Calculated properties

We ran r2SCAN on Te_{O} in bixbyite indium(III) oxide [Ia3̄, cubic] (μ_tot(q = +1) = 1 μB, μ_tot(q = 0) = 0 μB) (remark: one charge is never the lowest (negative U); from an extrapolated curve; such barriers missed their lab check, and real ones can be far lower) and found that its Marcus capture barrier (electron capture at charge +1) is 0.11 eV.
We ran DD-r²SCAN on Ni_{Ti} in tetragonal STO (μ_tot(q = 0) = 0 μB, μ_tot(q = -1) = 1 μB) (remark: one charge is never the lowest (negative U); depends on the cell's size; may include a distortion of the host itself; such barriers missed their lab check, and real ones can be far lower) and found that its Marcus capture barrier (electron capture at charge 0) is 0.46 eV, its classical capture barrier from the configuration-coordinate curves (hole capture at charge -1) is 0.00 eV and its Marcus capture barrier (hole capture at charge -1) is 0.01 eV.
When Na_{Ga} in β-gallium(III) oxide [C2/m, monoclinic] (at the Ga site with 6 O neighbors (average distance 2.00 Å), spin moment 2 μB in the +2 charge state and 1 μB in the +1 charge state) is calculated with r2SCAN (remark: one charge would lose its carrier to a band; the host also self-traps holes; from an extrapolated curve; such barriers missed their lab check, and real ones can be far lower), the Marcus capture barrier (hole capture at charge +1) is 0.23 eV.
When Cu on B's site in cubic BAs [F-43m] (net spin 2 μB at charge 0 and 1 μB at charge -1) is calculated with DD-r²SCAN (remark: the spin is unsure; such barriers missed their lab check, and real ones can be far lower), the Marcus capture barrier (hole capture at charge -1) is 0.37 eV.
When interstitial B in α-quartz SiO2 [P3221] (net spin 0 μB at charge +1 and 1 μB at charge 0, in a metastable form at charge +1) is calculated with r2SCAN (remark: one charge is never the lowest (negative U); such barriers missed their lab check, and real ones can be far lower), the Marcus capture barrier (electron capture at charge +1) is 0.26 eV, the classical capture barrier from the configuration-coordinate curves (hole capture at charge 0) is 1.50 eV and the Marcus capture barrier (hole capture at charge 0) is 0.71 eV.
When the S_{Si}-Te_{Si} associate in diamond cubic silicon [Fd3̄m, cubic] (μ_tot(q = +2) = 0 μB, μ_tot(q = +1) = 1 μB) is calculated with HSE06 (remark: such barriers missed their lab check, and real ones can be far lower), the Marcus capture barrier (electron capture at charge +2) is 0.99 eV.
When the In_{Ge}-N_{Ge} associate in diamond-cubic germanium [Fd3̄m, cubic] (μ_tot(q = 0) = 0 μB, μ_tot(q = -1) = 1 μB) is calculated with HSE06 (remark: depends on the cell's size; such barriers missed their lab check, and real ones can be far lower), the Marcus capture barrier (electron capture at charge 0) is 0.07 eV.
We ran r2SCAN on C on O's site in α-Al2O3 [R-3c] (net spin 0 μB at charge +6 and 1 μB at charge +5, in a metastable form at charge +5) (remark: it has rearranged away from the named sites; one charge is never the lowest (negative U); the same atoms are lower as another defect; an unsure charge correction; such barriers missed their lab check, and real ones can be far lower) and found that its Marcus capture barrier (electron capture at charge +6) is 1.83 eV, its classical capture barrier from the configuration-coordinate curves (hole capture at charge +5) is 0.00 eV and its Marcus capture barrier (hole capture at charge +5) is 0.00 eV.
When Nᵢ in monoclinic zirconium dioxide [P2₁/c, monoclinic] (μ_tot(q = +5) = 0 μB, μ_tot(q = +4) = 1 μB, q = +5 in a metastable atomic configuration) is calculated with HSE06 (remark: a lower electronic state was found; one charge is never the lowest (negative U); an unsure charge correction; other motions may carry the capture; such barriers missed their lab check, and real ones can be far lower), the Marcus capture barrier (electron capture at charge +5) is 1.66 eV.
We ran DD-r²SCAN on Ti_{Y} in cubic yttria [Ia3̄, cubic] (at the Y site with 6 O neighbors (average distance 2.28 Å), spin moment 0 μB in the +1 charge state and 1 μB in the 0 charge state) (remark: such barriers missed their lab check, and real ones can be far lower) and found that its Marcus capture barrier (electron capture at charge +1) is 0.33 eV.
We ran HISS on the Ca_{Hf}-Hᵢ associate in monoclinic hafnia [P2₁/c, monoclinic] (μ_tot(q = +1) = 0 μB, μ_tot(q = 0) = 1 μB, q = 0 in a metastable atomic configuration) (remark: one charge is never the lowest (negative U); the carrier changes its orbital on the way; one vibration describes it poorly; the host also self-traps holes; from an extrapolated curve; such barriers missed their lab check, and real ones can be far lower) and found that its Marcus capture barrier (hole capture at charge 0) is 0.40 eV.
When Tc on Al's site in wurtzite AlN [P63mc] (net spin 0 μB at charge 0 and 1 μB at charge -1, in a metastable form at charge -1) is calculated with HISS (remark: such barriers missed their lab check, and real ones can be far lower), the Marcus capture barrier (electron capture at charge 0) is 0.33 eV.
When the B_{Ge}-V_{Ge} associate in zinc-blende Si₀.₅Ge₀.₅ [F4̄3m, cubic] (ordered-alloy cell, N↑ − N↓ equivalent to 1 μB with defect charge 0 and 0 μB with defect charge -1) is calculated with r2SCAN (remark: the same atoms are lower as another defect; the spin is unsure; a lower electronic state was found; other motions may carry the capture; the carrier changes its orbital on the way; from an extrapolated curve; such barriers missed their lab check, and real ones can be far lower), the Marcus capture barrier (electron capture at charge 0) is 0.11 eV.
When the S_{C}-Cᵢ associate in 4H-silicon carbide [P6₃mc, hexagonal] (C(h) site, total magnetization 0 μ_B (q = +2) and 1 μ_B (q = +1)) is calculated with HSE06 (remark: it has rearranged away from the named sites; the pair isn't bound at some charges; other motions may carry the capture; the carrier changes its orbital on the way; such barriers missed their lab check, and real ones can be far lower), the Marcus capture barrier (electron capture at charge +2) is 0.40 eV.
When Ni_{Si} in disilicon dinitride oxide (Si₂N₂O) [Cmc2₁, orthorhombic] (μ_tot(q = -1) = 3 μB, μ_tot(q = -2) = 2 μB) is calculated with HSE06 (remark: such barriers missed their lab check, and real ones can be far lower), the Marcus capture barrier (electron capture at charge -1) is 1.59 eV, the classical capture barrier from the configuration-coordinate curves (hole capture at charge -2) is 2.01 eV and the Marcus capture barrier (hole capture at charge -2) is 1.78 eV.
We ran HISS on Ag_{In} in zinc-blende indium(III) phosphide (μ_tot(q = 0) = 2 μB, μ_tot(q = -1) = 1 μB) (remark: such barriers missed their lab check, and real ones can be far lower) and found that its Marcus capture barrier (electron capture at charge 0) is 2.11 eV and its Marcus capture barrier (hole capture at charge -1) is 0.12 eV.